With PBE, we obtain for RbK3SeS4 (R3m, rhombohedral) an E_mix (ref. Rb4SeS4 and K4SeS4, both P-43m) of 1.925 meV/atom.
Calculations on KRb3SeS4 (R3m) with PBE (remark: doubtful: the cell and its end members may not have kept one structure) yield an E_mix (ref. Rb4SeS4 and K4SeS4, both P-43m) of 2.545 meV/atom.